compound	space group	case	theory	dNN(Ba–Se) at q = +1 [Å]	distance of the Ba atom from the lattice site, charge +1 [Å]	dNN(Ba–Se) at q = 0 [Å]	distance of the Ba atom from the lattice site, charge 0 [Å]
ordered Mg0.125Zn0.875Se	F-43m	substitutional Ba impurity at the Zn site (Ba_{Zn}), chemically ordered alloy, 4b site, 4 Se neighbors, mean bond length 2.47 Å	r²SCAN	2.93	0.83	2.96	0.75